Compound  Space group  System  Method  Remark  Result
orthorhombic Ga8Cu3Pd2  Cmmm  (0 1 0) slab, 6.1 Å thin film  r2SCAN+SOC  doubtful  electronic density of states near the Fermi level (within about 0.2 eV) 0.464 states/eV per atom
TaPt  P4/mmm  -  BEEF-vdW  -  electronic density of states near the Fermi level (within about 0.2 eV) 0.567 states/eV per atom; avg. Fermi velocity vF 6.354 10⁵ m/s
tetragonal SnNi2Pu2  P4/mbm  (1 0 0) slab, 7.0 Å thin film  HSE  not the ground state  electronic density of states near the Fermi level (within about 0.2 eV) 0.426 states/eV per atom; spin polarization P close to the Fermi level 45.46 %; largest local magnetic moment (spin contribution) 4.883 Bohr magnetons
orthorhombic RhNb  Pmma  (1 0 0) slab, 20.4 Å thin film  SG4  -  electronic density of states near the Fermi level (within about 0.2 eV) 0.781 states/eV per atom